DFT results

With PBEsol on rescaled r2SCAN geometries, we obtain for a self-supporting film (orientation (100), thickness 1.75 nm) of CoSi (cobalt monosilicide) (space group #198) (32 atomic layers, Co/Si termination on both surfaces, each cut 0.87 Å above the next Co/Si layer, ordered O adlayer on the top surface at 5.2 atoms/nm², T = 300 K, transport along the lower-conductance in-plane <100> direction) (remark: not checked against measurements) a width-normalised Sharvin conductance G_Sh/W of 4.76 G₀/nm, a Sharvin conductance per unit cross section G_Sh/A of 0.210 ×10¹⁵ S/m², a specific ballistic conductance (G/A) divided by its bulk value of 2.78, a σ/σ_bulk (same constant τ) of 2.08 and a ratio of majority-spin to total ballistic conductance of 48 %. Calculations on a free-standing 1.09 nm thick (112) film of NbP (space group I41md) (10 atomic layers, unlike faces with the top one Nb-terminated, with 3.4 Cl atoms/nm² adsorbed in an ordered layer on the top face, 300 K, current along [1-10]) with RPBE on rescaled r2SCAN geometries (remark: not checked against measurements; functionals differ widely on its moments) yield a width-normalised Sharvin conductance G_Sh/W of 2.82 G₀/nm, a Sharvin conductance per unit cross section G_Sh/A of 0.199 ×10¹⁵ S/m², a specific ballistic conductance (G/A) divided by its bulk value of 2.91, a σ/σ_bulk (same constant τ) of 1.06, a ratio of majority-spin to total ballistic conductance of 59 % and a ballistic conductance relative to the clean film along the same crystal direction of 0.798. With PBEsol + non-self-consistent spin-orbit coupling on rescaled r2SCAN geometries, we obtain for a self-supporting film (orientation (112), thickness 0.68 nm) of NbAs (niobium arsenide) (space group #109) ([11-1] transport at 300 K, asymmetrically terminated film of 6 atomic planes, Nb-terminated top side decorated with ordered O adatoms at an areal density of 3.2 nm⁻²) (remark: not checked against measurements; functionals differ widely on its moments) a ballistic Landauer conductance per unit width at μ − E_F = -0.2 eV of 1.24 G₀/nm, a ballistic Landauer conductance per unit width at μ − E_F = -0.1 eV of 2.42 G₀/nm, a ballistic Landauer conductance per unit width at μ − E_F = +0.1 eV of 2.08 G₀/nm and a ballistic Landauer conductance per unit width at μ − E_F = +0.2 eV of 2.08 G₀/nm. With RPBE on rescaled r2SCAN geometries, we obtain for a free-standing 3.89 nm thick (010) film of HfSi2 (space group Cmcm) (26 atomic layers, both faces Si-terminated and cut 2.10 Å above the next Hf layer, 300 K, current along [100]) (remark: not checked against measurements) a width-normalised Sharvin conductance G_Sh/W of 17.9 G₀/nm, a Sharvin conductance per unit cross section G_Sh/A of 0.352 ×10¹⁵ S/m², a specific ballistic conductance (G/A) divided by its bulk value of 0.928 and a σ/σ_bulk (same constant τ) of 0.786. With RPBE on rescaled r2SCAN geometries, we obtain for a self-supporting film (orientation (010), thickness 1.16 nm) of Cu3Al (space group #59) (9 atomic planes, both surfaces terminated by mixed Al-Cu layers, b longer than a, at 300 K, conduction along [001]) (remark: not checked against measurements) a ballistic Landauer conductance per unit width at μ − E_F = -0.2 eV of 13.8 G₀/nm, a ballistic Landauer conductance per unit width at μ − E_F = -0.1 eV of 13.8 G₀/nm, a ballistic Landauer conductance per unit width at μ − E_F = +0.1 eV of 10.8 G₀/nm and a ballistic Landauer conductance per unit width at μ − E_F = +0.2 eV of 11.9 G₀/nm. Calculations on a self-supporting film (orientation (0001), thickness 0.93 nm) of Ti (titanium) (space group #194) (at 300 K, for charge transport in the [11-20] direction in a slab of 4 atomic planes) with PBEsol on rescaled r2SCAN geometries (remark: not checked against measurements; the relaxation wasn't fully converged; functionals differ widely on its moments) yield a ballistic Landauer conductance per unit width at μ − E_F = -0.2 eV of 11.1 G₀/nm, a ballistic Landauer conductance per unit width at μ − E_F = -0.1 eV of 11.8 G₀/nm, a ballistic Landauer conductance per unit width at μ − E_F = +0.1 eV of 11.7 G₀/nm and a ballistic Landauer conductance per unit width at μ − E_F = +0.2 eV of 12.0 G₀/nm. Calculations on a free-standing 0.68 nm thick (11-20) film of Ru (space group P63/mmc) (5 atomic layers, with 5 Cl atoms/nm² adsorbed in an ordered layer on the top face, 300 K, current along [0001]) with r2SCAN meta-GGA (remark: not checked against measurements; magnetic here, unlike the bulk, perhaps spuriously; functionals differ widely on its moments) yield a width-normalised Sharvin conductance G_Sh/W of 7.35 G₀/nm, a Sharvin conductance per unit cross section G_Sh/A of 0.841 ×10¹⁵ S/m², a specific ballistic conductance (G/A) divided by its bulk value of 0.501, a σ/σ_bulk (same constant τ) of 0.211, a ratio of majority-spin to total ballistic conductance of 52 % and a ballistic conductance relative to the clean film along the same crystal direction of 0.758. With r2SCAN meta-GGA, we obtain for a self-supporting film (orientation (110), thickness 2.29 nm) of PtAl2 (platinum dialuminide) (space group #225) (at 300 K, for charge transport in the [001] direction in a slab of 11 atomic planes) (remark: not checked against measurements) a width-normalised Sharvin conductance G_Sh/W of 20.7 G₀/nm, a Sharvin conductance per unit cross section G_Sh/A of 0.700 ×10¹⁵ S/m², a specific ballistic conductance (G/A) divided by its bulk value of 0.760 and a σ/σ_bulk (same constant τ) of 0.541.